DFT results

We ran DFT (r2SCAN) on Cs2Nb2O3N2 [No. 12] and found that its rigidity modulus is 28 GPa and its tensile modulus is 73 GPa.
We ran r²SCAN+rVV10 on KAg3S2 [No. 12] and found that its rigidity modulus is 14 GPa and its tensile modulus is 39 GPa.